Computed values

Si(110) surface with a single H on each top-layer Si atom versus an amorphous SiO<sub>2</sub> surface with 4.1 OH per nm², initial uptake of Si3H8 with no inhibitor, precursor at 10 Pa by transition-state theory on r²SCAN+rVV10 (no better than guessing on published processes) (remark: this method missed its lab check on sticking probabilities; first steps on ideal surfaces, not a film's selectivity; one patch of a glass that a learned potential made; the slab has a lower form; this approach missed its lab check on selectivity) → log₁₀ of the ratio of uptake rates, H-terminated Si(110) to SiO<sub>2</sub>, at 400 °C -7.8, log₁₀ of the ratio of uptake rates, H-terminated Si(110) to SiO<sub>2</sub>, at 500 °C -6.7, log₁₀ of the ratio of uptake rates, H-terminated Si(110) to SiO<sub>2</sub>, at 600 °C -5.9